{"formula": "In2O3 with an amorphous structure", "case": "O atom (bonded to 3 In; 2.68 Å from the defect) at an O vacancy holding two H (charge 0; as two H on metals; the missing O was bonded to 4 In; nearest metals In at 2.1 Å, In at 2.2 Å, In at 2.4 Å, In at 2.9 Å and In at 3.9 Å)", "xc": "r2SCAN", "remark": "such values missed their lab check; a learned potential made the glass", "C_Q (e²qQ/h) of ¹⁷O [MHz]": 5.37, "EFG tensor asymmetry": 0.38}